DFT results

| Compound | System | Functional | Remark | Result |
|---|---|---|---|---|
| wurtzite-structure GaN containing 8.33 at.% calcium and 8.33 at.% hafnium relative to total cations | (0001) growth plane, 0% biaxial strain, one quasi-random Ga40Ca4Hf4N48 simulation cell, free of domain walls | DFT (PBEsol) | the same calculation in r2SCAN+rVV10 missed its lab check | out-of-plane d33,f of a substrate-clamped film 3.90 pm/V |
| polar orthorhombic (Pca21) ZrO2 with Y on 6.25% of the cation sites and compensating vacancies on 1.56% of the O sites | (001) film at -3% biaxial strain, one quasi-random Zr30Y2O63 cell, single domain, axis 1 the long one and 3 along the polarization as counted from fluorite | DFT (LDA) | not checked against measurements; functionals disagree widely | out-of-plane d33,f of a substrate-clamped film -2.08 pm/V |
| polar Pca2₁ HfO2 containing Sc on 6.25% of cation sites together with compensating O-site vacancies on 1.56% of O sites | biaxially strained (-3%) (111) film, one Hf30Sc2O63 special quasi-random supercell, monodomain state, direction 1 the long axis and direction 3 the polar axis, with P measured from fluorite | DFT (PBEsol) | not checked against measurements | out-of-plane d33,f of a substrate-clamped film -2.94 pm/V |
| Ga-doped wurtzite Al0.67Sc0.33N with Ga on 8.33% of cation sites | (0001) growth plane, -1% biaxial strain, one quasi-random Al28Sc16Ga4N48 simulation cell, free of domain walls | DFT (r2SCAN) | the same calculation in r2SCAN+rVV10 missed its lab check | out-of-plane d33,f of a substrate-clamped film 8.25 pm/V |
| P6_3mc ZnO | (0001) film strained biaxially by +1%, no domain walls | DFT (LDA) | not checked against measurements; may be wrong, to judge by measurements | out-of-plane d33,f of a substrate-clamped film 6.64 pm/V |
| Y-doped wurtzite GaN with Y on 8.33% of cation sites | (0001) growth plane, -3% biaxial strain, one quasi-random Ga44Y4N48 simulation cell, free of domain walls | DFT (PBEsol) | the same calculation in r2SCAN+rVV10 missed its lab check | out-of-plane d33,f of a substrate-clamped film 1.47 pm/V |
| Be-doped wurtzite ZnO with Be on 25% of cation sites | (0001) growth plane, -1% biaxial strain, one quasi-random Zn36Be12O48 simulation cell, free of domain walls | r²SCAN+rVV10 | this method missed its lab check | out-of-plane d33,f of a substrate-clamped film 3.39 pm/V |
| polar orthorhombic (Pca21) ZrO2 with Ge on 6.25% of the cation sites | (111) film at -2% biaxial strain, one quasi-random Zr30Ge2O64 cell, single domain, axis 1 the long one and 3 along the polarization as counted from fluorite | r²SCAN+rVV10 | not checked against measurements | out-of-plane d33,f of a substrate-clamped film -12.95 pm/V |
| B-doped wurtzite GaN with B on 4.17% of cation sites | (0001) growth plane, -3% biaxial strain, one quasi-random Ga46B2N48 simulation cell, free of domain walls | DFT (r2SCAN) | the same calculation in r2SCAN+rVV10 missed its lab check | out-of-plane d33,f of a substrate-clamped film 0.69 pm/V |
| Hf-doped wurtzite Al0.75Sc0.25N with Hf on 6.25% of cation sites and charge-compensating vacancies on 2.08% of cation sites | (0001) growth plane, 0% biaxial strain, one quasi-random Al32Sc12Hf3N48 simulation cell, free of domain walls | DFT (r2SCAN) | the same calculation in r2SCAN+rVV10 missed its lab check | out-of-plane d33,f of a substrate-clamped film 12.18 pm/V |
| Mg-doped wurtzite ZnO with Mg on 50% of cation sites | (0001) growth plane, +1% biaxial strain, one quasi-random Zn24Mg24O48 simulation cell, free of domain walls | r²SCAN+rVV10 | this method missed its lab check | out-of-plane d33,f of a substrate-clamped film 11.39 pm/V |
| charge-compensated V-doped polar orthorhombic Hf0.5Zr0.5O2 (Pca2_1) with V on 12.5% and vacancies on 3.12% of the cation sites | stress-free, one Zr14Hf13V4O64 SQS, monodomain, 1 = long axis, 3 = polarization direction with fluorite as the nonpolar reference | DFT (PBEsol) | not checked against measurements | d33,f of a substrate-clamped film along the c axis -10.19 pm/V |
| Y-doped wurtzite Al0.67Sc0.33N with Y on 8.33% of cation sites | (0001) growth plane, -2% biaxial strain, one quasi-random Al28Sc16Y4N48 simulation cell, free of domain walls | DFT (PBEsol) | the same calculation in r2SCAN+rVV10 missed its lab check | out-of-plane d33,f of a substrate-clamped film 9.90 pm/V |
| polar orthorhombic (Pca21) ZrO2 with Ga on 6.25% of the cation sites and compensating vacancies on 1.56% of the O sites | (111) film at 0% biaxial strain, one quasi-random Zr30Ga2O63 cell, single domain, axis 1 the long one and 3 along the polarization as counted from fluorite | DFT (r2SCAN) | not checked against measurements | out-of-plane d33,f of a substrate-clamped film -4.68 pm/V |
| wurtzite AlN with La on 16.7% of the cation sites, with the dopants filling adjacent basal planes in turn | stress-free, Al40La8N48 cell, single domain | DFT (r2SCAN) | the same calculation in r2SCAN+rVV10 missed its lab check | d33,f of a substrate-clamped film along the c axis 4.39 pm/V |
| La-doped wurtzite Al0.75Sc0.25N with La on 16.7% of cation sites | (0001) growth plane, +1% biaxial strain, one quasi-random Al28Sc12La8N48 simulation cell, free of domain walls | r²SCAN+rVV10 | this method missed its lab check | out-of-plane d33,f of a substrate-clamped film 11.23 pm/V |
| polar Pca2₁ HfO2 containing Y on 6.25% of cation sites together with compensating O-site vacancies on 1.56% of O sites | biaxially strained (+3%) (111) film, one Hf30Y2O63 special quasi-random supercell, monodomain state, direction 1 the long axis and direction 3 the polar axis, with P measured from fluorite | DFT (r2SCAN) | not checked against measurements; functionals disagree widely | out-of-plane d33,f of a substrate-clamped film 0.65 pm/V |
| Pca2₁ HfO2 with an uncompensated oxygen-vacancy concentration of 1.56% of the O sublattice | epitaxial (111) film, 0% in-plane biaxial strain, Hf32O63 supercell, single domain, 1 = long axis, 3 = direction of P with fluorite as reference | DFT (PBEsol) | not checked against measurements | out-of-plane d33,f of a substrate-clamped film -1.60 pm/V |
| wurtzite-structure AlN containing 8.33 at.% magnesium and 8.33 at.% titanium relative to total cations | (0001) growth plane, -2% biaxial strain, one quasi-random Al40Mg4Ti4N48 simulation cell, free of domain walls | DFT (LDA) | the same calculation in r2SCAN+rVV10 missed its lab check | out-of-plane d33,f of a substrate-clamped film 4.31 pm/V |
| Zr-doped wurtzite Al0.75Sc0.25N with Zr on 6.25% of cation sites and charge-compensating vacancies on 2.08% of cation sites | (0001) growth plane, +1% biaxial strain, one quasi-random Al32Sc12Zr3N48 simulation cell, free of domain walls | DFT (LDA) | the same calculation in r2SCAN+rVV10 missed its lab check | out-of-plane d33,f of a substrate-clamped film 19.45 pm/V |
| polar orthorhombic (Pca21) Hf0.5Zr0.5O2 with Zn on 3.12% of the cation sites and compensating vacancies on 1.56% of the O sites | (001) film at +2% biaxial strain, one quasi-random Zr16Hf15ZnO63 cell, single domain, axis 1 the long one and 3 along the polarization as counted from fluorite | DFT (r2SCAN) | not checked against measurements | out-of-plane d33,f of a substrate-clamped film -5.49 pm/V |
| polar Pca2₁ Hf0.5Zr0.5O2 containing Ca on 3.12% of cation sites together with compensating O-site vacancies on 1.56% of O sites | biaxially strained (+2%) (001) film, one Zr16Hf15CaO63 special quasi-random supercell, monodomain state, direction 1 the long axis and direction 3 the polar axis, with P measured from fluorite | DFT (r2SCAN) | not checked against measurements | out-of-plane d33,f of a substrate-clamped film -5.65 pm/V |
| B-doped wurtzite AlN with B on 4.17% of cation sites | (0001) growth plane, -1% biaxial strain, one quasi-random Al46B2N48 simulation cell, free of domain walls | DFT (PBEsol) | the same calculation in r2SCAN+rVV10 missed its lab check | out-of-plane d33,f of a substrate-clamped film 3.49 pm/V |
| Hf-doped wurtzite AlN with Hf on 6.25% of cation sites and charge-compensating vacancies on 2.08% of cation sites | (0001) growth plane, +3% biaxial strain, one quasi-random Al44Hf3N48 simulation cell, free of domain walls | DFT (r2SCAN) | the same calculation in r2SCAN+rVV10 missed its lab check | out-of-plane d33,f of a substrate-clamped film 10.35 pm/V |
| polar orthorhombic (Pca21) ZrO2 with Gd on 6.25% of the cation sites and compensating vacancies on 1.56% of the O sites | (111) film at -2% biaxial strain, one quasi-random Zr30Gd2O63 cell, single domain, axis 1 the long one and 3 along the polarization as counted from fluorite | r²SCAN+rVV10 | not checked against measurements; the polar phase is strongly distorted | out-of-plane d33,f of a substrate-clamped film -0.15 pm/V |
| wurtzite GaN with Zn on 8.33% of the cation sites and Si on 8.33% of the cation sites | (0001) film at +2% biaxial strain, one quasi-random Ga40Zn4Si4N48 cell, single domain | DFT (PBEsol) | the same calculation in r2SCAN+rVV10 missed its lab check | out-of-plane d33,f of a substrate-clamped film 2.89 pm/V |
| wurtzite-structure AlN containing 16.7 at.% magnesium and 16.7 at.% silicon relative to total cations | (0001) growth plane, +1% biaxial strain, one quasi-random Al32Mg8Si8N48 simulation cell, free of domain walls | r²SCAN+rVV10 | this method missed its lab check | out-of-plane d33,f of a substrate-clamped film 5.12 pm/V |
| polar orthorhombic (Pca21) HfO2 with Ti on 18.8% of the cation sites | stress-free, one quasi-random Hf26Ti6O64 cell, single domain, axis 1 the long one and 3 along the polarization as counted from fluorite | DFT (LDA) | not checked against measurements; functionals disagree widely | d33,f of a substrate-clamped film along the c axis -4.20 pm/V |
| polar Pca2₁ Hf0.5Zr0.5O2 containing Be on 3.12% of cation sites together with compensating O-site vacancies on 1.56% of O sites | biaxially strained (-2%) (111) film, one Zr16Hf15BeO63 special quasi-random supercell, monodomain state, direction 1 the long axis and direction 3 the polar axis, with P measured from fluorite | r²SCAN+rVV10 | not checked against measurements | out-of-plane d33,f of a substrate-clamped film -3.15 pm/V |
| Hf0.5Zr0.5O2 (Pca2₁) doped with Ge at 6.25% of the cation sublattice | biaxially strained (0%) (111) film, one Hf15Zr15Ge2O64 special quasi-random supercell, monodomain state, direction 1 the long axis and direction 3 the polar axis, with P measured from fluorite | DFT (LDA) | not checked against measurements | out-of-plane d33,f of a substrate-clamped film -2.44 pm/V |
| polar orthorhombic (Pca21) ZrO2 with Gd on 12.5% of the cation sites and compensating vacancies on 3.12% of the O sites | (111) film at 0% biaxial strain, one quasi-random Zr28Gd4O62 cell, single domain, axis 1 the long one and 3 along the polarization as counted from fluorite | DFT (r2SCAN) | not checked against measurements; a more distorted form of the stress-free polar phase is lower; functionals disagree widely | out-of-plane d33,f of a substrate-clamped film -0.54 pm/V |
| wurtzite-structure AlN containing 8.33 at.% calcium and 8.33 at.% hafnium relative to total cations | (0001) growth plane, -2% biaxial strain, one quasi-random Al40Ca4Hf4N48 simulation cell, free of domain walls | DFT (r2SCAN) | the same calculation in r2SCAN+rVV10 missed its lab check | out-of-plane d33,f of a substrate-clamped film 3.61 pm/V |